{"formula": "GeGaSbTe4", "case": "In atom occupying a Ge lattice site in a sheet, substitution level 1/4", "xc": "GGA-PBE", "remark": "doubtful: it includes the strain energy of another functional's geometry", "substitution energy [eV]": -0.56}
{"formula": "Sb4Se3Te3", "sg": "P-1", "case": "Sn atom occupying a Sb lattice site (site 2 of 2), substitution level 1/12", "xc": "DFT-LDA", "remark": "doubtful: it includes the strain energy of another functional's geometry", "substitution energy [eV]": -0.24}
{"formula": "SnSi3Ge4", "sg": "P3m1", "case": "As atom occupying a Ge lattice site (site 2 of 4), substitution level 1/16", "xc": "SevenNet-l3i5 (machine-learned potential)", "substitution energy [eV]": 0.03}
{"formula": "C5Si", "sg": "P3m1", "case": "As atom occupying a C lattice site (site 5 of 5), biaxial ε_∥ = +0.75% in (0001) ({111} in cubic indices), 1/45 substitution", "xc": "r²SCAN", "remark": "doubtful: it includes the strain energy of another functional's geometry", "substitution energy [eV]": 4.15}
{"formula": "Sc2PbSnO6", "sg": "R3", "case": "Mn atom occupying a Sc lattice site (site 1 of 2), substitution level 1/6", "xc": "vdW-DF2", "remark": "doubtful: it includes the strain energy of another functional's geometry", "substitution energy [eV]": 5.37}
{"formula": "TaNb2N3", "sg": "P-6m2", "case": "Mo atom occupying a Ta lattice site, substitution level 1/4", "xc": "DFT-LDA", "remark": "doubtful: it includes the strain energy of another functional's geometry", "substitution energy [eV]": 1.33}
{"formula": "magnesium orthotellurate (Mg3TeO6)", "sg": "R-3", "case": "N atom occupying an O lattice site (site 1 of 2), substitution level 1/24", "xc": "GGA-PBEsol", "substitution energy [eV]": 5.35}
{"formula": "KLiTa2O6", "sg": "R3", "case": "Sr atom occupying a K lattice site, substitution level 1/4", "xc": "GGA-PBEsol", "remark": "doubtful", "substitution energy [eV]": -1.92}
{"formula": "Na2LiF3", "sg": "P-3m1", "case": "Mn atom occupying a Li lattice site, substitution level 1/4", "xc": "GGA-PBE", "substitution energy [eV]": 4.67}
{"formula": "sudburyite (PdSb)", "sg": "P63/mmc", "case": "Sn substituting for Sb, 1 in 16", "xc": "DFT-LDA", "remark": "doubtful", "substitution energy [eV]": -0.16}
{"formula": "TaWMo2S8", "sg": "Pmm2", "case": "Cl atom occupying a S lattice site (next to 1 Mo and 2 W), substitution level 1/16", "xc": "r2SCAN+rVV10", "substitution energy [eV]": 0.75}
{"formula": "WMoSeTe3", "sg": "P3m1", "case": "I atom occupying a Te lattice site (site 2 of 3), substitution level 1/12", "xc": "GGA-PBE", "remark": "doubtful: it includes the strain energy of another functional's geometry", "substitution energy [eV]": 1.04}
{"formula": "Cu6GaSn", "sg": "P-6m2", "case": "Hg atom occupying a Ga lattice site, substitution level 1/6", "xc": "r2SCAN+rVV10", "remark": "doubtful: it includes the strain energy of another functional's geometry", "substitution energy [eV]": 0.64}
{"formula": "HfZrCN", "sg": "P4/mmm", "case": "Bi atom occupying a Hf lattice site, substitution level 1/8", "xc": "PET-MAD-S 1.6 (machine-learned potential)", "substitution energy [eV]": 6.69}
{"formula": "Cd2SeTe", "sg": "R3m", "case": "Sb substituting for Te, 1 in 7", "xc": "PET-OMAD-S+D3(BJ) (machine-learned potential)", "substitution energy [eV]": 1.47}
{"formula": "Al7P2As5", "sg": "R3m", "case": "S atom occupying an As lattice site (site 4 of 5), substitution level 1/15", "xc": "r2SCAN+rVV10", "remark": "doubtful: it includes the strain energy of another functional's geometry", "substitution energy [eV]": 0.29}
{"formula": "HfTi3O8", "sg": "Cm", "case": "Nb atom occupying a Ti lattice site (site 1 of 3), substitution level 1/9", "xc": "vdW-DF", "remark": "doubtful: it includes the strain energy of another functional's geometry", "substitution energy [eV]": 1.44}
{"formula": "MgZn2O3", "sg": "P3m1", "case": "Ag atom occupying a Zn lattice site (site 4 of 4), substitution level 1/12", "xc": "GGA-PBEsol", "remark": "doubtful", "substitution energy [eV]": 3.90}
{"formula": "Sn4As3P", "sg": "Pm-3m", "case": "Sb atom occupying a Sn lattice site (next to 6 As), substitution level 1/16", "xc": "DFT-LDA", "substitution energy [eV]": 0.21}
{"formula": "Au2In3Sn", "sg": "R3m", "case": "As atom occupying a Sn lattice site, substitution level 1/4", "xc": "r²SCAN", "substitution energy [eV]": 0.58}
{"formula": "SiGe", "sg": "P-1", "case": "P substituting for Si (next to 1 Ge and 3 Si), 1 in 16", "xc": "SevenNet-l3i5 (machine-learned potential)", "substitution energy [eV]": 0.18}
{"formula": "strontium lanthanum aluminate (SrLaAlO4)", "sg": "I4mm", "case": "N atom occupying an O lattice site (site 2 of 3), substitution level 1/20", "xc": "SevenNet-0 (machine-learned potential)", "substitution energy [eV]": 5.13}
{"formula": "Mg3ZnO4", "sg": "Pm-3m", "case": "Al atom occupying a Zn lattice site, substitution level 1/4", "xc": "GGA-PBE", "remark": "doubtful: it includes the strain energy of another functional's geometry", "substitution energy [eV]": -1.92}
{"formula": "WRuO4", "sg": "P-42_1m", "case": "F atom occupying an O lattice site (next to 2 Ru and 1 W), substitution level 1/16", "xc": "DFT-LDA", "remark": "doubtful: it includes the strain energy of another functional's geometry", "substitution energy [eV]": 0.84}